First-principles data

At the r²SCAN level, CuF₈Tl₂ [C2/m] shows an effective mass of holes at an angle of 24° to [101] of 2.0 m_e and an effective hole mass parallel to b of 4.1 m_e.
At the r2SCAN+rVV10 level, In2HfF6 [P-3m1] shows an in-plane (ab) hole effective mass of 0.22 m_e and a hole mass parallel to the c-axis of 5.4 m_e.
At the r2SCAN+U level, CoO₂ [C2/m] shows an effective hole mass parallel to b of 4.6 m_e, a hole eff. mass (11° from ab-plane normal) of 5.1 m_e and a hole effective mass at 11 degrees from the crystallographic a direction of 6.3 m_e.
According to r2SCAN+rVV10, C3H7N2NaO5 [P212121] has an effective hole mass parallel to b of 2.4 m_e and a hole effective mass along [100] of 2.6 m_e.
According to r2SCAN+rVV10, C₁₆H₁₅NO₈ [P-1] has a hole effective mass at 16 degrees from the crystallographic a direction of 5.1 m_e and a hole eff. mass (16° from ab-plane normal) of 8.3 m_e.
According to r2SCAN+U+rVV10, Cl₃V [P-1] has an effective mass of holes at an angle of 5° to [1−10] of 4.2 m_e and a hole eff. mass (19° from ab-plane normal) of 9.8 m_e.
According to r2SCAN+rVV10, CsCa2Cl5 [Immm] has a hole effective mass along [100] of 4.9 m_e, a hole mass parallel to the c-axis of 12 m_e and an effective hole mass parallel to b of 20 m_e.
According to r2SCAN+U, Cl₄CoNa [P-1] has a m* of holes at 6° from the normal to (100) of 5.8 m_e, a hole eff. mass (19° from ab-plane normal) of 9.0 m_e and a mh* (15° from b) of 15 m_e.
According to r2SCAN+rVV10, PmRb₃S₆Sm₂ [C2/m] has an effective hole mass parallel to b of 0.65 m_e, a hole effective mass along [100] of 0.65 m_e and an out-of-plane hole effective mass (⊥ ab) of 3.9 m_e.
According to r²SCAN, CaO₆Ti₂Zn [C2/c] has a m* of holes at 4° from the normal to (100) of 1.6 m_e, a mh* (4° from c) of 8.6 m_e and an effective hole mass parallel to b of 8.6 m_e.
At the r²SCAN level, BaCoN₃ [C2/m] shows a hole mass parallel to the c-axis of 0.52 m_e, a mh* normal to the bc plane of 4.5 m_e and an effective hole mass parallel to b of 16 m_e.
According to r²SCAN, Tl2BaTiF8 [P2/m] has an effective hole mass parallel to b of 1.2 m_e, an effective mass of holes at an angle of 5° to [101] of 2.9 m_e and an effective mass of holes at an angle of 13° to [10−1] of 13 m_e.